the gas-phase abstraction Rh(EtCp)(CO)2 + O → Rh(cyclo[C(CH2CH2)CHCHCHCH])(CO)2 + OH was studied in ωB97M-V//ωB97X-D3(BJ), where its κ_Eck at 100 °C for the highest-lying TS equals 1, its κ_Eck at 200 °C for the highest-lying TS equals 1, its κ_Eck at 300 °C for the highest-lying TS equals 1 and its κ_Eck at 400 °C for the highest-lying TS equals 1. the gas-phase protolysis Si(CH3)3(N(CH3)2) + HBr → SiBr(CH3)3 + HN(CH3)2 was studied in ωB97M-V//ωB97X-D3(BJ), where its κ_Eck at 100 °C for the highest-lying TS equals 1, its κ_Eck at 200 °C for the highest-lying TS equals 1, its κ_Eck at 300 °C for the highest-lying TS equals 1 and its κ_Eck at 400 °C for the highest-lying TS equals 1. Within ωB97M-V//ωB97X-D3(BJ), the gas-phase oxidative addition TaHCp2 + Si2H6 → TaH(SiH3)2Cp2 (remark: spin-contaminated) is found to have an Eckart tunneling correction factor for the highest transition state on the singlet pathway at 100 °C of 1, an Eckart tunneling correction factor for the highest transition state on the singlet pathway at 200 °C of 1, an Eckart tunneling correction factor for the highest transition state on the singlet pathway at 300 °C of 1 and an Eckart tunneling correction factor for the highest transition state on the singlet pathway at 400 °C of 1. the gas-phase protolysis Pt(CH3)3Cp + HI → Pt(CH3)2CpI + CH4 was studied in ωB97M-V//ωB97X-D3(BJ), where its κ_Eck at 100 °C for the highest-lying TS equals 1.7, its κ_Eck at 200 °C for the highest-lying TS equals 1.4, its κ_Eck at 300 °C for the highest-lying TS equals 1.2 and its κ_Eck at 400 °C for the highest-lying TS equals 1.2. Within ωB97M-V//ωB97X-D3(BJ), the gas-phase abstraction Ir(cod)Cp + CH3 → Ir(cyclo[CH2CH2CHCHCH2CHCHCH])Cp + CH4 (cod: 1,5-cyclooctadiene) is found to have a κ_Eck at 100 °C for the highest-lying TS of 6.2, a κ_Eck at 200 °C for the highest-lying TS of 3, a κ_Eck at 300 °C for the highest-lying TS of 2.1 and a κ_Eck at 400 °C for the highest-lying TS of 1.7. gas-phase ligand exchange between BBr3 and Al(C2H5)3 to form BBr2CH2CH3 and Al(C2H5)2Br was studied in ωB97M-V//ωB97X-D3(BJ), where its κ_Eck at 100 °C for the highest-lying TS equals 1, its κ_Eck at 200 °C for the highest-lying TS equals 1, its κ_Eck at 300 °C for the highest-lying TS equals 1 and its κ_Eck at 400 °C for the highest-lying TS equals 1. Within ωB97M-V//ωB97X-D3(BJ), the gas-phase abstraction Mo((CH3)3CN)2Cl2 + SiH3 → Mo((CH3)3CN)2Cl + SiH3Cl is found to have a κ_Eck at 100 °C for the highest-lying TS of 1, a κ_Eck at 200 °C for the highest-lying TS of 1, a κ_Eck at 300 °C for the highest-lying TS of 1 and a κ_Eck at 400 °C for the highest-lying TS of 1. Within ωB97M-V//ωB97X-D3(BJ), gas-phase ligand exchange between Ti(CH3)Cl3 and AlH(CH3)2 to form TiHCl3 and Al(CH3)3 is found to have a κ_Eck at 100 °C for the highest-lying TS of 1, a κ_Eck at 200 °C for the highest-lying TS of 1, a κ_Eck at 300 °C for the highest-lying TS of 1 and a κ_Eck at 400 °C for the highest-lying TS of 1. Within ωB97M-V//ωB97X-D3(BJ), the formation of RhH(CH2CHCH2)F(CO) from Rh(CH2CHCH2)(CO) and HF by gas-phase oxidative addition is found to have a κ_Eck at 100 °C for the highest-lying TS of 2, a κ_Eck at 200 °C for the highest-lying TS of 1.5, a κ_Eck at 300 °C for the highest-lying TS of 1.3 and a κ_Eck at 400 °C for the highest-lying TS of 1.2. the insertion reaction SiHCl3 + GeH2 → GeH2ClSiHCl2 in the gas phase was studied in ωB97M-V//ωB97X-D3(BJ), where its κ_Eck at 100 °C for the highest-lying TS equals 1, its κ_Eck at 200 °C for the highest-lying TS equals 1, its κ_Eck at 300 °C for the highest-lying TS equals 1 and its κ_Eck at 400 °C for the highest-lying TS equals 1. the gas-phase abstraction Al(CH3CH(CH3)O)(CH3)2 + O → Al(CH3CH(CH3)O)(CH2)(CH3) + OH was studied in ωB97M-V//ωB97X-D3(BJ), where its κ_Eck at 100 °C for the highest-lying TS equals 1, its κ_Eck at 200 °C for the highest-lying TS equals 1, its κ_Eck at 300 °C for the highest-lying TS equals 1 and its κ_Eck at 400 °C for the highest-lying TS equals 1. the gas-phase abstraction Rh(acac)(cod) + CH3 → Rh(cyclo[CH2CH2CHCHCH2CHCHCH])(acac) + CH4 (acac: acetylacetonate, cod: 1,5-cyclooctadiene) was studied in ωB97M-V//ωB97X-D3(BJ), where its κ_Eck at 100 °C for the highest-lying TS equals 5.5, its κ_Eck at 200 °C for the highest-lying TS equals 2.8, its κ_Eck at 300 °C for the highest-lying TS equals 2 and its κ_Eck at 400 °C for the highest-lying TS equals 1.6. the gas-phase proton-transfer reaction SiH2F2 + H2 → SiH3F + HF was studied in ωB97M-V//ωB97X-D3(BJ), where its κ_Eck at 100 °C for the highest-lying TS equals 2.1, its κ_Eck at 200 °C for the highest-lying TS equals 1.6, its κ_Eck at 300 °C for the highest-lying TS equals 1.4 and its κ_Eck at 400 °C for the highest-lying TS equals 1.2. the gas-phase silylation W((CH3)3CN)2(N(CH3)2)2 + Si2H6 → W((CH3)3CN)2(N(CH3)2)(SiH3) + SiH3N(CH3)2 was studied in ωB97M-V//ωB97X-D3(BJ), where its κ_Eck at 100 °C for the highest-lying TS equals 1, its κ_Eck at 200 °C for the highest-lying TS equals 1, its κ_Eck at 300 °C for the highest-lying TS equals 1 and its κ_Eck at 400 °C for the highest-lying TS equals 1. Within ωB97M-V//ωB97X-D3(BJ), the gas-phase addition Nb((CH3)3CN)(N(CH3)2)3 + CH3OH → Nb((CH3)3CNH)(N(CH3)2)3(CH3O) is found to have a κ_Eck at 100 °C for the highest-lying TS of 3.1, a κ_Eck at 200 °C for the highest-lying TS of 2.1, a κ_Eck at 300 °C for the highest-lying TS of 1.6 and a κ_Eck at 400 °C for the highest-lying TS of 1.4. the gas-phase silylation MoCp2Cl2 + SiH4 → Mo(SiH3)CpCl2 + CpH was studied in ωB97M-V//ωB97X-D3(BJ), where its Eckart tunneling correction factor at 100 °C for the highest transition state on the triplet path equals 1.5, its Eckart tunneling correction factor at 200 °C for the highest transition state on the triplet path equals 1.3, its Eckart tunneling correction factor at 300 °C for the highest transition state on the triplet path equals 1.2 and its Eckart tunneling correction factor at 400 °C for the highest transition state on the triplet path equals 1.1.